| Crystal | Case | Theory | Remark | Bader effective charge of ruthenium in the ground state [e] | net Bader charge of the core-ionized ruthenium atom, core-hole charge included [e] |
|---|---|---|---|---|---|
| adsorbate-free Ru(0001) | surface Ru atom (bonded to H and 9 Ru; level with the adsorbate-free surface's top heavy atom; one of 2 alike) beside reacted SiH2(NMe2)2 (split into C4H13N2Si (on Ru) and H (on Ru)), areal coverage of 0.99 per square nanometer | r²SCAN on r²SCAN+rVV10 geometries | other products may be lower | 0.00 | -0.28 |